Simulation summary

[r2SCAN] ScNiIrSi3 [I4/mmm]: modulus of rigidity = 95.7 GPa, elastic modulus (E) = 241 GPa, Poisson's ratio = 0.26, volumetric mass density = 7.02 g/cm³, hydrostatic bulk modulus = 168 GPa, elastic anisotropy index Aᵁ = 0.06
[r2SCAN] monoclinic SrCdP4O12 [P2_1/c]: modulus of rigidity = 29.3 GPa, elastic modulus (E) = 74.1 GPa, Poisson's ratio = 0.26, volumetric mass density = 3.59 g/cm³, hydrostatic bulk modulus = 51.7 GPa, elastic anisotropy index Aᵁ = 0.48